DFT results

At the RPBE on r²SCAN geometries level, one impact of a neutral 50 eV Ar atom on NH2/NH-bearing β-Si3N4(0001) (6.0 and 6.0 per nm² respectively) after 6.0 exchanges per nm² of NH2 for Cl (normal incidence, b(H) = 0.08 Å and b(N) = 0.49 Å, with H 0.7 Å above and N 0.1 Å below the top, T_s = 0 K) (remark: not checked against measurements; a longer run might end differently; one trajectory, not a mean) shows a lasting energy change (of the relaxed slab and whatever left it, at rest, over the untouched slab and the free projectile) of 9.32 eV.

At the RPBE on r²SCAN geometries level, one impact of a neutral 25 eV Ar atom on fluorinated monoclinic HfO2(-111), with 18.3 F per nm² (incident along the normal, on a line that passes 1.88 Å from F 1.8 Å above the top and 1.18 Å from F 1.2 Å above the top, slab at 0 K) (remark: not checked against measurements; a longer run might end differently; one trajectory, not a mean; too near zero to tell its sign) shows a lasting energy change (of the relaxed slab and whatever left it, at rest, over the untouched slab and the free projectile) of -0.17 eV.

According to r²SCAN, one impact of a neutral 50 eV Ar atom on Si(100)-(2×1), with one H on each dimer atom (incident along the normal, on a line that passes 0.35 Å from H 1.4 Å above the top and 0.28 Å from Si at the top, slab at 0 K) (remark: not checked against measurements; not converged with the k-mesh; one trajectory, not a mean) has a lasting energy change (of the relaxed slab and whatever left it, at rest, over the untouched slab and the free projectile) of 9.49 eV.

According to r²SCAN, one impact of a neutral 35 eV Ar atom on bare amorphous Al2O3 (incident along the normal, on a line that passes 0.79 Å from O 0.6 Å below the top and 0.88 Å from Al 1.2 Å below the top, slab at 0 K) (remark: not checked against measurements; one trajectory, not a mean; a learned potential made the glass) has a lasting energy change (of the relaxed slab and whatever left it, at rest, over the untouched slab and the free projectile) of 1.77 eV.